Computed values

crystal & space group & system & method & result \\
\hline
pyrophanite (MnTiO$_{3}$) & R-3, rhombohedral & - & PBEsol+U & highest polar longitudinal frequency 730 cm-1 \\
MgMnGe$_{2}$O$_{6}$ & C2/c, monoclinic & for T = 300 K & r²SCAN+U & lattice thermal conductivity 8.1 W/(m K); isotopically pure lattice thermal conductivity 8.2 W/(m K); lattice thermal conductivity in 100 nm grains 5.0 W/(m K); lattice thermal diffusivity 3.0 mm²/s; isochoric heat capacity 2.68 MJ/(m³ K); heat capacity weighted anharmonic linewidth percent of frequency 1.6 \\
C16H18Cs2N4O12V2 & P-1 & - & r²SCAN+rVV10 & highest phonon frequency 3565 cm-1; highest longitudinal phonon frequency at gamma 3565 cm-1; mean phonon frequency 980 cm-1; Debye temperature of the mean phonon frequency 1881 K; widest phonon gap 1429 cm-1; zero point energy 182.3 meV/atom \\
SrEr2O4 & Pnma & - & DFT (r2SCAN) & rms displacement along one axis at 298 K (Sr) 0.077 Å; rms displacement along one axis at 298 K (Er) 0.062 Å; rms displacement along one axis at 298 K (O) 0.078 Å \\